Fe5Al6 [Immm], (100) surface, ending in Fe5Al6 over Fe5Al6 by r2SCAN → mean of the two principal surface stresses (tension positive) 2.2 N/m
B4NiSc(100) [Pbam], terminated by B over ScNiB2 by r2SCAN → mean of the two principal surface stresses (tension positive) 0.5 N/m
BiGeO6Rh(10-12) [P-31c], terminated by 2 O over 2 O and RhGe by r2SCAN → mean of the two principal surface stresses (tension positive) -0.3 N/m
NaNdSe2(0001) [R-3m], terminated by a half-occupied layer of Na over Se by r2SCAN+rVV10 (remark: 4f levels left out) → mean of the two principal surface stresses (tension positive) -0.4 N/m
Rb2UO2Cl4·2H2O(1-10) [P-1], terminated by O over H by r2SCAN → mean of the two principal surface stresses (tension positive) 0.0 N/m
La3Mg4Zn4(100) [Immm], terminated by La3Mg4Zn4 over La3Mg4Zn4 by r2SCAN → mean of the two principal surface stresses (tension positive) 0.3 N/m
AuBiOTe(111) [P4/nmm], terminated by a half-occupied layer of Au over Bi by r2SCAN → mean of the two principal surface stresses (tension positive) 0.5 N/m
Cu4S3Tl(102) [P4/mmm], terminated by Cu over Cu and S by r2SCAN → mean of the two principal surface stresses (tension positive) 0.1 N/m